Computed values

At the PBEsol level, wurtzite Al0.75Sc0.25N alloyed with Ga at 8.33% of the cation sites ((0001) film at -3% biaxial strain, one quasi-random Al32Sc12Ga4N48 cell) (remark: the same calculation in r2SCAN+rVV10 missed its lab check) shows a high-frequency dielectric constant perpendicular to the c axis of 5.28 and an out-of-plane optical dielectric constant (parallel to c) of 5.52. According to LDA, wurtzite GaN alloyed with Yb at 4.17% of the cation sites (stress-free, one quasi-random Ga46Yb2N48 cell) (remark: the same calculation in r2SCAN+rVV10 missed its lab check) has a high-frequency dielectric constant perpendicular to the c axis of 5.75 and an out-of-plane optical dielectric constant (parallel to c) of 5.91. According to PBEsol, Al0.75Sc0.25N (wurtzite), Mg content 2.08% and Zr content 2.08% of cation sites (stress-free, one quasi-random Al34Sc12ZrMgN48 cell) (remark: the same calculation in r2SCAN+rVV10 missed its lab check) has a high-frequency dielectric constant perpendicular to the c axis of 5.29 and an out-of-plane optical dielectric constant (parallel to c) of 5.57. At the r²SCAN level, wurtzite GaN with La on 16.7% of the cation sites (stress-free, one quasi-random Ga40La8N48 cell) (remark: the same calculation in r2SCAN+rVV10 missed its lab check) shows a high-frequency dielectric constant perpendicular to the c axis of 6.19 and an out-of-plane optical dielectric constant (parallel to c) of 6.27. According to PBEsol, wurtzite AlN with Be on 6.25% of the cation sites and compensating vacancies on 2.08% of the N sites (stress-free, one quasi-random Al45Be3N47 cell) (remark: the same calculation in r2SCAN+rVV10 missed its lab check) has a high-frequency dielectric constant perpendicular to the c axis of 4.60 and an out-of-plane optical dielectric constant (parallel to c) of 4.86. According to LDA, wurtzite AlN with Si on 2.08% of the cation sites and C on 2.08% of the anion sites (stress-free, one quasi-random Al47SiCN47 cell) (remark: the same calculation in r2SCAN+rVV10 missed its lab check) has a high-frequency dielectric constant perpendicular to the c axis of 4.50 and an out-of-plane optical dielectric constant (parallel to c) of 4.72. At the r²SCAN level, wurtzite AlN with Sr on 12.5% of the cation sites and Sn on 12.5% of the cation sites (stress-free, one quasi-random Al36Sr6Sn6N48 cell) (remark: the same calculation in r2SCAN+rVV10 missed its lab check) shows a high-frequency dielectric constant perpendicular to the c axis of 4.91 and an out-of-plane optical dielectric constant (parallel to c) of 5.05. At the PBEsol level, wurtzite ZnO with Li on 4.17% of the cation sites and In on 4.17% of the cation sites (stress-free, one quasi-random Zn44Li2In2O48 cell) (remark: the same calculation in r2SCAN+rVV10 missed its lab check) shows a high-frequency dielectric constant perpendicular to the c axis of 5.29 and an out-of-plane optical dielectric constant (parallel to c) of 5.33. At the r²SCAN level, wurtzite ZnO with Na on 8.33% of the cation sites and Y on 8.33% of the cation sites (stress-free, one quasi-random Zn40Na4Y4O48 cell) (remark: the same calculation in r2SCAN+rVV10 missed its lab check) shows a high-frequency dielectric constant perpendicular to the c axis of 4.09 and an out-of-plane optical dielectric constant (parallel to c) of 4.12. According to r2SCAN+rVV10, AlN (wurtzite), Ca content 16.7% and Ti content 16.7% of cation sites ((0001) film at 0% biaxial strain, one quasi-random Al32Ca8Ti8N48 cell) (remark: this method missed its lab check) has a high-frequency dielectric constant perpendicular to the c axis of 5.17 and an out-of-plane optical dielectric constant (parallel to c) of 5.36. At the r2SCAN+rVV10 level, wurtzite GaN alloyed with Nd at 4.17% of the cation sites (stress-free, one quasi-random Ga46Nd2N48 cell) (remark: this method missed its lab check) shows a high-frequency dielectric constant perpendicular to the c axis of 5.58 and an out-of-plane optical dielectric constant (parallel to c) of 5.72. At the PBEsol level, wurtzite Al0.67Sc0.33N alloyed with Ga at 8.33% of the cation sites ((0001) film at +1% biaxial strain, one quasi-random Al28Sc16Ga4N48 cell) (remark: the same calculation in r2SCAN+rVV10 missed its lab check) shows a high-frequency dielectric constant perpendicular to the c axis of 5.53 and an out-of-plane optical dielectric constant (parallel to c) of 5.87. At the r2SCAN+rVV10 level, wurtzite Al0.83Sc0.17N alloyed with Gd at 2.08% of the cation sites (stress-free, one quasi-random Al39Sc8GdN48 cell) (remark: this method missed its lab check) shows a high-frequency dielectric constant perpendicular to the c axis of 4.69 and an out-of-plane optical dielectric constant (parallel to c) of 4.87. According to LDA, wurtzite AlN alloyed with Sc at 25% of the cation sites ((0001) film at -2% biaxial strain, one quasi-random Al36Sc12N48 cell) (remark: the same calculation in r2SCAN+rVV10 missed its lab check) has a high-frequency dielectric constant perpendicular to the c axis of 5.12 and an out-of-plane optical dielectric constant (parallel to c) of 5.37. According to LDA, wurtzite ZnO alloyed with Mg at 50% of the cation sites (stress-free, one quasi-random Zn24Mg24O48 cell) (remark: the same calculation in r2SCAN+rVV10 missed its lab check) has a high-frequency dielectric constant perpendicular to the c axis of 3.68 and an out-of-plane optical dielectric constant (parallel to c) of 3.77. At the HSE06 level, silicon-doped wurtzite AlN (6.25% of the cation sites) with 2.08% compensating cation vacancies (stress-free, one quasi-random Al44Si3N48 cell) (remark: the same calculation in r2SCAN+rVV10 missed its lab check) shows a high-frequency dielectric constant perpendicular to the c axis of 4.14 and an out-of-plane optical dielectric constant (parallel to c) of 4.31.